Simulation summary

With DFT (PBEsol), we obtain for the Co-Ni-Sn compound CoNiSn$_{4}$ (P4/mmm, tetragonal) a C$_{33}$ of 175.3 GPa, a C$_{44}$ of 40.73 GPa, a Drude ħω_p (rms average over x, y and z) of 5.041 eV, an in-plane Drude plasma frequency of 5.214 eV, an unscreened plasma frequency along c of 4.676 eV and a mean ρ$_{0}$ × λ over crystal directions of 15.32 10⁻¹⁶ Ω m².
With DFT-LDA, we obtain for Ga$_{2}$Al$_{2}$AsSb$_{3}$ (P3m1, trigonal) a C$_{33}$ of 128.9 GPa, a C$_{44}$ of 27.09 GPa, a polycrystalline Poisson's ratio ν (Hill average) of 0.262, a calculated Vickers hardness (empirical relation) of 5.014 GPa, a longitudinal sound velocity v$_{l}$ (polycrystalline) of 4.572 km s⁻¹ and a polycrystalline transverse sound velocity of 2.596 km s⁻¹.
Calculations on TiCo$_{2}$P$_{2}$ (titanium cobalt phosphide) (P$\bar{3}$m1, trigonal) with DFT (PBEsol) yield a C$_{33}$ of 282.4 GPa, a C$_{44}$ of 105.0 GPa, a Drude ħω_p (rms average over x, y and z) of 3.922 eV, an in-plane Drude plasma frequency of 3.715 eV, an unscreened plasma frequency along c of 4.306 eV and a mean ρ$_{0}$ × λ over crystal directions of 11.22 10⁻¹⁶ Ω m².
Calculations on Pb4SSeTe2 (R-3m) with DFT (PBEsol) yield a C$_{33}$ of 70.62 GPa, a C$_{44}$ of 46.73 GPa, a polycrystalline Poisson's ratio ν (Hill average) of 0.261, a longitudinal sound velocity v$_{l}$ (polycrystalline) of 3.273 km s⁻¹, a polycrystalline transverse sound velocity of 1.863 km s⁻¹ and a θ$_{D}$^el of 198.3 K.
With DFT (PBEsol), we obtain for the Zr-V-Mo compound Zr$_{2}$VMo (R$\bar{3}$m, rhombohedral) a C$_{33}$ of 185.4 GPa, a C$_{44}$ of 41.02 GPa, a largest single-site spin moment (m$_{max}$) of 1.944 Bohr magnetons, a polycrystalline Poisson's ratio ν (Hill average) of 0.376, a longitudinal sound velocity v$_{l}$ (polycrystalline) of 4.942 km s⁻¹ and a polycrystalline transverse sound velocity of 2.206 km s⁻¹.
With DFT (PBEsol), we obtain for CsMgSbBr$_{6}$ (P312, trigonal) a C$_{33}$ of 14.45 GPa, a C$_{44}$ of 5.19 GPa, a polycrystalline Poisson's ratio ν (Hill average) of 0.341, a longitudinal sound velocity v$_{l}$ (polycrystalline) of 2.334 km s⁻¹, a polycrystalline transverse sound velocity of 1.147 km s⁻¹ and a θ$_{D}$^el of 113.3 K.
Calculations on SrRhGeSi$_{2}$ (I4mm, tetragonal) with DFT (PBEsol) yield a C$_{33}$ of 171.2 GPa, a C$_{44}$ of 50.18 GPa, a Drude ħω_p (rms average over x, y and z) of 4.129 eV, an in-plane Drude plasma frequency of 3.971 eV, an unscreened plasma frequency along c of 4.428 eV and a mean ρ$_{0}$ × λ over crystal directions of 17.34 10⁻¹⁶ Ω m².
With DFT-LDA, we obtain for In$_{2}$SeBr$_{6}$ (I4/m, tetragonal) a C$_{33}$ of 40.18 GPa, a C$_{44}$ of 5.64 GPa, a largest normal-mode wavenumber at the simulation cell's Brillouin-zone center of 220.7 cm^-1, a polycrystalline Poisson's ratio ν (Hill average) of 0.379, a longitudinal sound velocity v$_{l}$ (polycrystalline) of 2.647 km s⁻¹ and a polycrystalline transverse sound velocity of 1.171 km s⁻¹.
With HSE06 hybrid DFT, we obtain for Cu2NiPt (P4/mmm) a C$_{33}$ of 218.4 GPa, a C$_{44}$ of 83.42 GPa, a polycrystalline Poisson's ratio ν (Hill average) of 0.367, a longitudinal sound velocity v$_{l}$ (polycrystalline) of 4.444 km s⁻¹, a polycrystalline transverse sound velocity of 2.039 km s⁻¹ and a θ$_{D}$^el of 295.2 K.
Calculations on Ti$_{5}$MoC$_{3}$N$_{3}$ (P3m1, trigonal) with DFT (PBEsol) yield a C$_{33}$ of 535.9 GPa, a C$_{44}$ of 211.7 GPa, a polycrystalline Poisson's ratio ν (Hill average) of 0.224, a longitudinal sound velocity v$_{l}$ (polycrystalline) of 9.735 km s⁻¹, a polycrystalline transverse sound velocity of 5.808 km s⁻¹ and a θ$_{D}$^el of 898.8 K.
With HSE06 hybrid DFT, we obtain for the V-Fe compound V$_{2}$Fe (P$\bar{3}$m1, trigonal) a C$_{33}$ of 388.9 GPa, a C$_{44}$ of 165.2 GPa, a polycrystalline Poisson's ratio ν (Hill average) of 0.275, a longitudinal sound velocity v$_{l}$ (polycrystalline) of 7.554 km s⁻¹, a polycrystalline transverse sound velocity of 4.206 km s⁻¹ and a θ$_{D}$^el of 613.0 K.
With HSE06 hybrid DFT, we obtain for YScIn2N4 (P4/mmm) a C$_{33}$ of 313.1 GPa, a C$_{44}$ of 134.9 GPa, a polycrystalline Poisson's ratio ν (Hill average) of 0.232, a longitudinal sound velocity v$_{l}$ (polycrystalline) of 7.168 km s⁻¹, a polycrystalline transverse sound velocity of 4.235 km s⁻¹ and a θ$_{D}$^el of 597.3 K.
With DFT (PBEsol), we obtain for LaRu$_{2}$GeSi (I4mm, tetragonal) a C$_{33}$ of 183.5 GPa, a C$_{44}$ of 69.10 GPa, a Drude ħω_p (rms average over x, y and z) of 4.215 eV, an in-plane Drude plasma frequency of 3.339 eV, an unscreened plasma frequency along c of 5.567 eV and a mean ρ$_{0}$ × λ over crystal directions of 15.70 10⁻¹⁶ Ω m².
Calculations on MgTe (magnesium telluride) (R3m, rhombohedral) with r2SCAN meta-GGA yield a C$_{33}$ of 63.11 GPa, a C$_{44}$ of 11.71 GPa, a polycrystalline Poisson's ratio ν (Hill average) of 0.340, a longitudinal sound velocity v$_{l}$ (polycrystalline) of 3.868 km s⁻¹, a polycrystalline transverse sound velocity of 1.904 km s⁻¹ and a θ$_{D}$^el of 197.0 K.
Calculations on SrZn$_{2}$AlGe (strontium zinc aluminum germanide) (I4mm, tetragonal) with HSE06 hybrid DFT yield a C$_{33}$ of 128.4 GPa, a C$_{44}$ of 54.25 GPa, a polycrystalline Poisson's ratio ν (Hill average) of 0.175, a longitudinal sound velocity v$_{l}$ (polycrystalline) of 4.864 km s⁻¹, a polycrystalline transverse sound velocity of 3.052 km s⁻¹ and a θ$_{D}$^el of 364.1 K.
With DFT (PBEsol), we obtain for AuPd4In (P3m1) a C$_{33}$ of 290.9 GPa, a C$_{44}$ of 45.39 GPa, a Drude ħω_p (rms average over x, y and z) of 4.516 eV, an in-plane Drude plasma frequency of 4.648 eV, an unscreened plasma frequency along c of 4.241 eV and a mean ρ$_{0}$ × λ over crystal directions of 10.54 10⁻¹⁶ Ω m².
With DFT (PBEsol), we obtain for BaRuRhP$_{2}$ (barium ruthenium rhodium phosphide) (I$\bar{4}$m2, tetragonal) a C$_{33}$ of 120.5 GPa, a C$_{44}$ of 35.23 GPa, a Drude ħω_p (rms average over x, y and z) of 3.513 eV, an in-plane Drude plasma frequency of 3.920 eV, an unscreened plasma frequency along c of 2.508 eV and a mean ρ$_{0}$ × λ over crystal directions of 19.96 10⁻¹⁶ Ω m².
With HSE06 hybrid DFT, we obtain for In2HfN3 (P-3m1) a C$_{33}$ of 328.3 GPa, a C$_{44}$ of 74.76 GPa, a polycrystalline Poisson's ratio ν (Hill average) of 0.252, a longitudinal sound velocity v$_{l}$ (polycrystalline) of 5.446 km s⁻¹, a polycrystalline transverse sound velocity of 3.135 km s⁻¹ and a θ$_{D}$^el of 447.8 K.
Calculations on K$_{3}$Ta$_{2}$NbO$_{9}$ (potassium tantalum niobium oxide) (P$\bar{3}$m1, trigonal) with DFT (PBEsol) yield a C$_{33}$ of 328.8 GPa, a C$_{44}$ of 153.4 GPa, a polycrystalline Poisson's ratio ν (Hill average) of 0.239, a longitudinal sound velocity v$_{l}$ (polycrystalline) of 7.645 km s⁻¹, a polycrystalline transverse sound velocity of 4.478 km s⁻¹ and a θ$_{D}$^el of 634.1 K.
With HSE06 hybrid DFT, we obtain for the Ni-Ga-Al-Tl compound Ni$_{6}$Ga$_{4}$AlTl (I4/mmm, tetragonal) a C$_{33}$ of 229.5 GPa, a C$_{44}$ of 64.09 GPa, a polycrystalline Poisson's ratio ν (Hill average) of 0.342, a longitudinal sound velocity v$_{l}$ (polycrystalline) of 4.968 km s⁻¹, a polycrystalline transverse sound velocity of 2.435 km s⁻¹ and a θ$_{D}$^el of 349.3 K.
With r2SCAN meta-GGA, we obtain for GaVO$_{4}$ (gallium vanadium oxide) (I$\bar{4}$, tetragonal) a C$_{33}$ of 38.92 GPa, a C$_{44}$ of 4.10 GPa and a polycrystalline Poisson's ratio ν (Hill average) of 0.131.
With DFT-LDA, we obtain for the Y-Zn-Al compound YZn$_{2}$Al$_{2}$ (I4/mmm, tetragonal) a C$_{33}$ of 152.9 GPa, a C$_{44}$ of 69.78 GPa, a polycrystalline Poisson's ratio ν (Hill average) of 0.242, a longitudinal sound velocity v$_{l}$ (polycrystalline) of 5.749 km s⁻¹, a polycrystalline transverse sound velocity of 3.352 km s⁻¹ and a θ$_{D}$^el of 428.7 K.
Calculations on GaSnSb (gallium tin antimonide) (P$\bar{3}$m1, trigonal) with DFT (PBEsol) yield a C$_{33}$ of 88.91 GPa, a C$_{44}$ of 22.49 GPa, a polycrystalline Poisson's ratio ν (Hill average) of 0.278, a calculated Vickers hardness (empirical relation) of 3.605 GPa, a longitudinal sound velocity v$_{l}$ (polycrystalline) of 3.738 km s⁻¹ and a polycrystalline transverse sound velocity of 2.074 km s⁻¹.
With DFT-LDA, we obtain for Cu2CrS4 (I-42m) a C$_{33}$ of 43.22 GPa, a C$_{44}$ of 17.90 GPa and a polycrystalline Poisson's ratio ν (Hill average) of 0.260.